DFT results

With r²SCAN+rVV10, we obtain for Pca2₁ HfO2 with 3.12% Ba on cation sites, compensated by vacancies on 1.56% of O sites ((001) film, ε_xx = ε_yy = +1%, single SQS cell (Hf31BaO63)) a mean net Bader charge of Ba of 1.53 e, a mean net Bader charge of Hf of 2.73 e and a mean net Bader charge of O of -1.37 e.

Calculations on the P21/c monoclinic phase of Hf0.5Zr0.5O2 with Ba dopants at 3.12% of cation sites and charge-neutralizing O vacancies at 1.56% of sites (0% biaxial strain relative to the polar phase's (111) plane, lowest-energy orientation for this phase, one Zr16Hf15BaO63 SQS cell) with r²SCAN+rVV10 (remark: the monoclinic phase is strongly distorted) yield a mean net Bader charge of Ba of 1.54 e, a mean net Bader charge of Hf of 2.72 e, a mean net Bader charge of Zr of 2.68 e and a mean net Bader charge of O of -1.35 e.